Calculated properties

Within rev-vdW-DF2, adsorbed SiCl2OCH(CH3)2 on Si–Ti-terminated C54-TiSi2(131) (lattice constants ordered a < b < c) (remark: some starts fell apart, so it may be short-lived) is found to have a longest Si-Cl bond length within the adsorbate of 2.42 Å.
Within rev-vdW-DF2, the SiCl2N(C(CH3)(NCH(CH3)2))(CH(CH3)2) adsorbate on CoSi2(111) with silicon termination is found to have a longest Si-Cl bond length within the adsorbate of 2.13 Å.